Computed values

a tunnelling model on r2SCAN (our DFT code, on VASP's structure) predicts that the Se_Ge defect at film site 12 of the a-Ti0.50(Si,Ge)0.50/Si0.5Ge0.5 contact (coordinated by 4 Ti and 2 Ge, wide sample 7) has a log10 of the contact resistivity in Ω cm² of -8.83.